ScPd6Sn2 (C2/m) by r²SCAN → volume 17 Å³ per atom
RuBaSbO$_{6}$ (P312) by r²SCAN → volume 15 Å³ per atom
AuNiLa$_{2}$ (Pmn2$_{1}$) by r²SCAN → volume 25 Å³ per atom
PtCuNaO$_{4}$ (C2/m) by r2SCAN+U → volume 12 Å³ per atom
Na<sub>2</sub>CoGa<sub>2</sub>O<sub>6</sub> (C2/m) by r2SCAN+U → volume 11 Å³ per atom
Au$_{6}$Ag$_{3}$Ti (P2$_{1}$/m) by r²SCAN → volume 17 Å³ per atom
IrSr$_{2}$P (P2$_{1}$/m) by r2SCAN+rVV10 → volume 26 Å³ per atom
Zr$_{3}$Tl$_{3}$LiS$_{8}$ (R-3m) by r²SCAN → volume 24 Å³ per atom